Calculated properties

We ran WC on Ru$_{2}$AlGe (P4/mmm) (remark: doubtful: it includes the strain energy of another functional's geometry) and found that its energy of mixing from RuAl and RuGe in the Pm-3m structure is -35.47 meV/atom.

We ran PBEsol on Ti2V2Au (I4/mmm) and found that its formation energy is -0.22 eV per atom.

When ZnSi (Pnma) is calculated with PET-OMat-S (machine-learned potential), the volume is 17.0 Å³ per atom.

We ran OFR2 on TaNbW2C2 (Pm) (remark: doubtful: it includes the strain energy of another functional's geometry) and found that its formation energy is -0.36 eV per atom.

When SnGe5C2 (Cmm2) is calculated with HSE06, the formation energy is 0.63 eV per atom.

We ran OFR2 on CaGa2Sb2O7 (R32) and found that its volume is 15.7 Å³ per atom.

When Ba3SrHf4O12 (Amm2) (+3.6% biaxial strain in the (001) plane, other dimensions held) is calculated with r2SCAN (remark: doubtful), the energy relative to the unstrained cell is 40.96 meV/atom and the mean in-plane stress, positive in tension is 11.88 GPa.

When Mg$_{3}$SSe$_{2}$ (Immm) is calculated with HISS, the calculated band gap is 3.40 eV.

We ran SevenNet-0 (machine-learned potential) on CdGaSbTe (R3m) and found that its shear modulus (Hill average) is 10.29 GPa, its Young's modulus (Hill average) is 27.87 GPa, its elastic constant C11 is 43.38 GPa, its elastic constant C12 is 23.55 GPa, its elastic constant C13 is 24.67 GPa and its elastic constant C33 is 58.18 GPa.

When InScGaAl2N5 (Cm) is calculated with SG4 (remark: doubtful: it includes the strain energy of another functional's geometry), the energy of mixing from InGa2Al2N5 and InSc2Al2N5 in the Imm2 structure is 13.32 meV/atom.

We ran r2SCAN on Re$_{4}$S$_{4}$Te$_{3}$Se (R3m) and found that its lowest optical phonon at the zone centre (negative if imaginary) is 93.28 cm⁻¹.

When W$_{2}$V$_{2}$Ge$_{3}$Si$_{5}$ (P4mm) is calculated with HSEsol, the volume is 13.3 Å³ per atom.

We ran MACE-MPA-0 (machine-learned potential) on Sc$_{2}$NiZn (P4/mmm) (remark: without LO-TO splitting) and found that its highest zone-center phonon is 195 cm⁻¹.

When BiInSb2S6 (Cm) is calculated with PET-OMat-S+D3(BJ) (machine-learned potential), the lowest optical phonon at the zone centre (negative if imaginary) is 49.34 cm⁻¹.

We ran AM05 on PdNi$_{2}$AgSn$_{2}$ (Cmmm) (under biaxial strain of +2.4% in the (100) plane) and found that its density of states within about 0.2 eV of the Fermi level is 0.501 states/eV per atom, its energy relative to the unstrained cell is 9.468 meV/atom and its mean in-plane stress, positive in tension is 3.777 GPa.

When Bi$_{3}$InSe$_{6}$ (R3m) is calculated with PET-OMAD-S+D3(BJ) (machine-learned potential), the lowest optical phonon at the zone centre (negative if imaginary) is 26.61 cm⁻¹.